DFT results

zinc-blende AsGa, Ga–vacancy complex (Ga_As–v_As), charge 0, spin 1/2, about C1 symmetry, nucleus: As with 4 Ga at 2.45 to 2.50 Å, 4.12 Å from the atom with the most spin by PBEsol on HSE06 geometries → CQ(⁷⁵As) 18.6 MHz, ∫(ρ↑ − ρ↓) dV over the atom's Voronoi cell 0.059 electrons